Calculations on Sr2Ir2In (C2/c, #15) with r2SCAN meta-GGA (remark: metallic, and in good metals electrons carry most of the heat) yield a Pugh's ratio B/G of 2.23, a longitudinal sound velocity v_L of 3.56 km/s, a transverse wave speed c_T of 1.89 km/s, an average speed of sound of 2.11 km/s, a T_Debye of 215 K and a glass limit of κ_lat of 0.48 W m-1 K-1.
With r2SCAN meta-GGA, we obtain for TbSF (P4/nmm, #129) a Pugh's ratio B/G of 1.87, a longitudinal sound velocity v_L of 5.31 km/s, a transverse wave speed c_T of 2.97 km/s, an average speed of sound of 3.31 km/s, a T_Debye of 388 K and a glass limit of κ_lat of 0.97 W m-1 K-1.
With r2SCAN meta-GGA, we obtain for Ca2Ni21B6 (Fm-3m) (remark: metallic, and in good metals electrons carry most of the heat) a Pugh's ratio B/G of 2.43, a longitudinal sound velocity v_L of 6.32 km/s, a transverse wave speed c_T of 3.26 km/s, an average speed of sound of 3.65 km/s, a T_Debye of 502 K and a glass limit of κ_lat of 1.5 W m-1 K-1.
Calculations on Ta2PtS7 (C2/m, #12) with r²SCAN+rVV10 yield a Pugh's ratio B/G of 1.50, a longitudinal sound velocity v_L of 3.31 km/s, a transverse wave speed c_T of 1.97 km/s, an average speed of sound of 2.18 km/s, a T_Debye of 240 K and a glass limit of κ_lat of 0.55 W m-1 K-1.
With r2SCAN meta-GGA, we obtain for CaYAuSi3 (Fmmm, #69) (remark: metallic, and in good metals electrons carry most of the heat) a Pugh's ratio B/G of 1.55, a longitudinal sound velocity v_L of 5.53 km/s, a transverse wave speed c_T of 3.26 km/s, an average speed of sound of 3.61 km/s, a T_Debye of 394 K and a glass limit of κ_lat of 0.90 W m-1 K-1.
Calculations on AlNbO4 (Pnc2, #30) with r2SCAN meta-GGA yield a Pugh's ratio B/G of 2.42, a longitudinal sound velocity v_L of 8.03 km/s, a transverse wave speed c_T of 4.15 km/s, an average speed of sound of 4.64 km/s, a T_Debye of 640 K and a glass limit of κ_lat of 1.9 W m-1 K-1.
Calculations on Hf4CoNiP2 (Pm, #6) with r2SCAN meta-GGA (remark: metallic, and in good metals electrons carry most of the heat) yield a Pugh's ratio B/G of 1.68, a longitudinal sound velocity v_L of 5.14 km/s, a transverse wave speed c_T of 2.96 km/s, an average speed of sound of 3.29 km/s, a T_Debye of 388 K and a glass limit of κ_lat of 0.97 W m-1 K-1.
With r2SCAN meta-GGA, we obtain for HfTi2Ga4 (I4/mmm, #139) (remark: metallic, and in good metals electrons carry most of the heat) a Pugh's ratio B/G of 1.67, a longitudinal sound velocity v_L of 5.32 km/s, a transverse wave speed c_T of 3.07 km/s, an average speed of sound of 3.40 km/s, a T_Debye of 399 K and a glass limit of κ_lat of 0.99 W m-1 K-1.
With r2SCAN meta-GGA, we obtain for Y3Co2Sn4 (C2/m, #12) (remark: metallic, and in good metals electrons carry most of the heat) a Pugh's ratio B/G of 1.74, a longitudinal sound velocity v_L of 4.42 km/s, a transverse wave speed c_T of 2.52 km/s, an average speed of sound of 2.80 km/s, a T_Debye of 294 K and a glass limit of κ_lat of 0.65 W m-1 K-1.
Calculations on Ba3ZnSb2O9 (P63/mmc, #194) with r2SCAN meta-GGA yield a Pugh's ratio B/G of 2.48, a longitudinal sound velocity v_L of 5.16 km/s, a transverse wave speed c_T of 2.64 km/s, an average speed of sound of 2.96 km/s, a T_Debye of 362 K and a glass limit of κ_lat of 0.98 W m-1 K-1.
With r²SCAN+rVV10, we obtain for cubic CsSnI3 (Pm-3m) a Pugh's ratio B/G of 1.94, a longitudinal sound velocity v_L of 2.67 km/s, a transverse wave speed c_T of 1.48 km/s, an average speed of sound of 1.65 km/s, a T_Debye of 136 K and a glass limit of κ_lat of 0.24 W m-1 K-1.
With r2SCAN meta-GGA, we obtain for LiTb5Sn3 (P63/mcm) (remark: metallic, and in good metals electrons carry most of the heat) a Pugh's ratio B/G of 1.78, a longitudinal sound velocity v_L of 3.68 km/s, a transverse wave speed c_T of 2.09 km/s, an average speed of sound of 2.32 km/s, a T_Debye of 231 K and a glass limit of κ_lat of 0.49 W m-1 K-1.
With r2SCAN meta-GGA, we obtain for La3PdN (Pnma) (remark: metallic, and in good metals electrons carry most of the heat) a Pugh's ratio B/G of 3.54, a longitudinal sound velocity v_L of 3.74 km/s, a transverse wave speed c_T of 1.69 km/s, an average speed of sound of 1.91 km/s, a T_Debye of 195 K and a glass limit of κ_lat of 0.46 W m-1 K-1.
With r²SCAN+U, we obtain for GaAlVF6 (P312) a Pugh's ratio B/G of 3.07, a longitudinal sound velocity v_L of 4.35 km/s, a transverse wave speed c_T of 2.07 km/s, an average speed of sound of 2.33 km/s, a T_Debye of 283 K and a glass limit of κ_lat of 0.79 W m-1 K-1.
With r2SCAN meta-GGA, we obtain for Pd4Ag3Al (I4/mmm, #139) (remark: metallic, and in good metals electrons carry most of the heat) a Pugh's ratio B/G of 3.67, a longitudinal sound velocity v_L of 4.37 km/s, a transverse wave speed c_T of 1.95 km/s, an average speed of sound of 2.20 km/s, a T_Debye of 263 K and a glass limit of κ_lat of 0.74 W m-1 K-1.
With r2SCAN meta-GGA, we obtain for Sm2Sn2O7 (Fd-3m, #227) a Pugh's ratio B/G of 1.87, a longitudinal sound velocity v_L of 6.54 km/s, a transverse wave speed c_T of 3.65 km/s, an average speed of sound of 4.06 km/s, a T_Debye of 511 K and a glass limit of κ_lat of 1.4 W m-1 K-1.
With r2SCAN meta-GGA, we obtain for NbVRu (P4/nmm, #129) (remark: metallic, and in good metals electrons carry most of the heat) a Pugh's ratio B/G of 4.09, a longitudinal sound velocity v_L of 5.75 km/s, a transverse wave speed c_T of 2.47 km/s, an average speed of sound of 2.79 km/s, a T_Debye of 337 K and a glass limit of κ_lat of 0.98 W m-1 K-1.
With r2SCAN meta-GGA, we obtain for Sc2S3 (C2/c) a Pugh's ratio B/G of 1.50, a longitudinal sound velocity v_L of 6.51 km/s, a transverse wave speed c_T of 3.87 km/s, an average speed of sound of 4.28 km/s, a T_Debye of 460 K and a glass limit of κ_lat of 1.0 W m-1 K-1.
With r2SCAN meta-GGA, we obtain for Sc10Ga3Sb3 (P-62m, #189) (remark: metallic, and in good metals electrons carry most of the heat) a Pugh's ratio B/G of 1.37, a longitudinal sound velocity v_L of 5.70 km/s, a transverse wave speed c_T of 3.47 km/s, an average speed of sound of 3.83 km/s, a T_Debye of 407 K and a glass limit of κ_lat of 0.90 W m-1 K-1.
With r²SCAN+rVV10, we obtain for Sr2CaSbN (P4/mmm, #123) a Pugh's ratio B/G of 1.20, a longitudinal sound velocity v_L of 5.09 km/s, a transverse wave speed c_T of 3.20 km/s, an average speed of sound of 3.52 km/s, a T_Debye of 354 K and a glass limit of κ_lat of 0.73 W m-1 K-1.
With r2SCAN meta-GGA, we obtain for orthorhombic Ag2SO4 (Fddd) a Pugh's ratio B/G of 6.32, a longitudinal sound velocity v_L of 3.92 km/s, a transverse wave speed c_T of 1.42 km/s, an average speed of sound of 1.61 km/s, a T_Debye of 201 K and a glass limit of κ_lat of 0.66 W m-1 K-1.
Calculations on Sr2BiNiO6 (I4/m) with r²SCAN+U yield a Pugh's ratio B/G of 2.28, a longitudinal sound velocity v_L of 5.47 km/s, a transverse wave speed c_T of 2.88 km/s, an average speed of sound of 3.22 km/s, a T_Debye of 408 K and a glass limit of κ_lat of 1.1 W m-1 K-1.
Calculations on Y5ZrIr6 (Cmmm, #65) with r2SCAN meta-GGA (remark: metallic, and in good metals electrons carry most of the heat) yield a Pugh's ratio B/G of 3.70, a longitudinal sound velocity v_L of 4.10 km/s, a transverse wave speed c_T of 1.83 km/s, an average speed of sound of 2.06 km/s, a T_Debye of 227 K and a glass limit of κ_lat of 0.59 W m-1 K-1.
Calculations on Ta2WCu (P4/mmm, #123) with r2SCAN meta-GGA (remark: metallic, and in good metals electrons carry most of the heat) yield a Pugh's ratio B/G of 3.77, a longitudinal sound velocity v_L of 4.33 km/s, a transverse wave speed c_T of 1.92 km/s, an average speed of sound of 2.16 km/s, a T_Debye of 256 K and a glass limit of κ_lat of 0.72 W m-1 K-1.